DFT results

r²SCAN with HSE06 band edges predicts that Mg/GaP (001) (remark: this method failed a lab check: a barrier's change between two contacts on one III–V crystal; this method failed a lab check: a barrier's change between two nitrides or other such compounds on Si or Ge) has a ΦBn of 0.841 eV and a ΦBp of 1.39 eV. In experiments on Mg on GaP, the Schottky barrier for electrons is 1.04 eV (300 K). r²SCAN+rVV10 with HSE06 band edges gives Ru (0001) in contact with ZnO (11−20) a ΦBn of 0.262 eV. When Ru on ZnO is measured, the Schottky barrier for electrons is 0.76 eV (epitaxial MBE film on sapphire). r²SCAN+rVV10 with HSE06 band edges predicts that P6/mmm LaGa2(0001) on Fd-3m C(100), fit 4 (remark: this method failed a lab check: a barrier's change between two metals on one substrate) has a ΦBn of 4.45 eV and a ΦBp of 0.859 eV. r²SCAN+rVV10 with HSE06 band edges predicts that GaSb (111)A contacted by NdGa2 (0001), fit 3 (remark: this method failed a lab check: a barrier's change between two metals on one substrate; 4f levels left out) has a ΦBn of 0.179 eV and a ΦBp of 0.435 eV. r²SCAN+rVV10 with HSE06 band edges gives Mg4Nb2O9 (0001) contacted by YCu5 (0001) (remark: this method failed a lab check: a barrier's change between two metals on one substrate) a ΦBn of 0.373 eV and a ΦBp of 4.87 eV. r²SCAN with hybrid band edges predicts that amorphous Al0.8P0.2O1.7 deposited on GaN (remark: a learned potential made the glass; this method failed a lab check: barrier for electrons) has a conduction band offset (Al0.8P0.2O1.7 relative to GaN) of 3.42 eV. r²SCAN+rVV10 with HSE06 band edges predicts that monolayer arsenene contacted by NbSe2 (remark: this method failed a lab check: a barrier's change between two contacts, against spectra) has a ΦBn of 1.65 eV and a ΦBp of 0.457 eV. r²SCAN+rVV10 with HSE06 band edges predicts that SrTiN2 (001) contacted by NdCd (100) (remark: this method failed a lab check: a barrier's change between two metals on one substrate; 4f levels left out) has a ΦBn of -0.172 eV and a ΦBp of 2.09 eV. r²SCAN+rVV10 with HSE06 band edges predicts that monolayer MoTe2 contacted by Ti2CCl2 (remark: this method failed a lab check: a barrier's change between two contacts, against spectra) has a ΦBn of 0.845 eV and a ΦBp of 0.531 eV. r²SCAN+rVV10 with HSE06 band edges gives V (110) in contact with BeO (10−10) a ΦBn of 4.66 eV. r²SCAN+rVV10 with HSE06 band edges predicts that SrCu2O2 (100) contacted by Ru (10-11) (remark: this method failed a lab check: a barrier's change between two metals on one substrate) has a ΦBn of 1.63 eV and a ΦBp of 1.47 eV. r²SCAN+rVV10 with HSE06 band edges predicts that monolayer MoS2 contacted by Bi (0001) (remark: this method failed a lab check: a barrier's change between two contacts, against spectra) has a ΦBn of 0.211 eV and a ΦBp of 1.87 eV. r²SCAN+rVV10 with HSE06 band edges predicts that CaO (100) contacted by ZrN (100) (remark: this method failed a lab check: a barrier's change between two metals on one substrate) has a ΦBn of 0.653 eV and a ΦBp of 4.66 eV. r²SCAN with HSE06 band edges gives NiGe/Ge (110) a ΦBn of 0.566 eV and a ΦBp of 0.0869 eV. Measurements on NiGe on Ge find a Schottky barrier for electrons of 0.5 eV (single crystal, (100) face, n-type, ideality factor 1.49, current-voltage) and a Schottky barrier for holes of 0.1 eV (film, 298 K, no sulfur segregation, approximate, I-V thermionic emission). r²SCAN with HSE06 band edges predicts that VN/InAs (110) (remark: this method failed a lab check: a barrier's change between two contacts on one III–V crystal; this method failed a lab check: a barrier's change between two nitrides or other such compounds on Si or Ge) has a ΦBn of -0.531 eV and a ΦBp of 0.780 eV. r²SCAN+rVV10 with HSE06 band edges predicts that monolayer MoSe2 contacted by Sb (0001) (remark: this method failed a lab check: a barrier's change between two contacts, against spectra) has a ΦBn of 0.384 eV and a ΦBp of 1.42 eV. r²SCAN+rVV10 with HSE06 band edges predicts that CdO (100) contacted by Al (111) (remark: this method failed a lab check: a barrier's change between two metals on one substrate) has a ΦBn of -1.53 eV and a ΦBp of 2.41 eV. r²SCAN with HSE06 band edges predicts that GdSi on ZnS(110) (remark: this method failed a lab check: a barrier's change between two contacts on one III–V crystal; this method failed a lab check: a barrier's change between two nitrides or other such compounds on Si or Ge; 4f levels left out) has a ΦBn of 2.14 eV and a ΦBp of 1.22 eV. r²SCAN+rVV10 with HSE06 band edges predicts that hexagonal GaN (10-10) contacted by WSi2 (001) (remark: this method failed a lab check: a barrier's change between two metals on one substrate) has a ΦBn of 0.827 eV and a ΦBp of 2.37 eV. r²SCAN+rVV10 with HSE06 band edges predicts that Fm-3m Cu(100) on I41/a BaWO4(001) (remark: this method failed a lab check: a barrier's change between two metals on one substrate) has a ΦBn of 1.55 eV and a ΦBp of 4.66 eV. r²SCAN+rVV10 with HSE06 band edges predicts that Ge (100) contacted by LaZn5 (10-10), fit 2 (remark: this method failed a lab check: a barrier's change between two metals on one substrate) has a ΦBn of 0.633 eV and a ΦBp of 0.0383 eV. r²SCAN+rVV10 with HSE06 band edges gives CdBr2 (0001) [4H polytype] contacted by Cu (110), fit 2 (remark: this method failed a lab check: a barrier's change between two metals on one substrate) a ΦBn of 0.0474 eV and a ΦBp of 3.84 eV. r²SCAN+rVV10 with HSE06 band edges gives SrF2 (111) contacted by Dy (0001) (remark: this method failed a lab check: a barrier's change between two metals on one substrate; 4f levels left out) a ΦBn of 1.34 eV and a ΦBp of 7.73 eV. r²SCAN+rVV10 with HSE06 band edges gives W (110) in contact with corundum-type Al2O3 (11−20) a ΦBn of 2.99 eV. In the lab, W on Al2O3 shows a Schottky barrier for electrons of 3.9 eV (film, STM hot-electron injection).